Compound  Symmetry  Case  Functional  Remark  Result
C  Fd-3m  Sn on C's site next to a vacancy of C, charge +1, spin 1/2, about C2h symmetry, nucleus: C with 3 C at 1.51 Å and 1 Sn at 2.09 Å, with the most spin, mean of 2 alike  hybrid DFT (HSE06)  -  A_iso(¹³C) 75.5 MHz; axial component b of the carbon-13 hyperfine tensor (A∥ = a + 2b) 28.6 MHz; atomic spin population (Voronoi partitioning) 0.240 electrons; PAW-sphere s spin population of the atom 0.015 electrons; PAW-sphere p spin population of the atom 0.155 electrons
zincblende silicon carbide  -  C-site B complexed with C-site B (B_{C}–B_{C}), 3C polytype, charge -1, spin 1/2, about C2v symmetry, nucleus: C with 4 Si at 1.88 to 1.89 Å, 6.19 Å from the atom with the most spin, mean of 2 alike  r²SCAN on HSE06 geometries  in a test radical the isotropic part was over 25% off the all-electron value  A_iso(¹³C) 3.34 MHz; axial component b of the carbon-13 hyperfine tensor (A∥ = a + 2b) 1.43 MHz